Simulation summary

VSi2 [Ccce], spin-orbit: if heavy by linear response in r²SCAN → electron-phonon coupling parameter λ_el-ph 0.38
PmPt₂B₂C [P4/mmm, no. 123] by linear response in r²SCAN → electron-phonon coupling parameter λ_el-ph 0.91
Ni₅Be₄Si₄ [P4̄3m, no. 215] by linear response in r²SCAN → electron-phonon coupling parameter λ_el-ph 0.71
TiNb₆MoC₈ [Fm3̄m, no. 225], spin-orbit: if heavy by linear response in r²SCAN → electron-phonon coupling parameter λ_el-ph 0.85
ScAsS [P3m1, no. 156] by linear response in PBEsol → electron-phonon coupling parameter λ_el-ph 0.45
Mg₃B₄O [R3̄m, no. 166], spin-orbit: if heavy by linear response in r²SCAN → electron-phonon coupling parameter λ_el-ph 0.67
TiNb₂C₃ [Immm, no. 71], spin-orbit: if heavy by linear response in r²SCAN → electron-phonon coupling parameter λ_el-ph 0.65
Co₃BeSi₄ [R3m, no. 160] by linear response in r²SCAN → electron-phonon coupling parameter λ_el-ph 0.61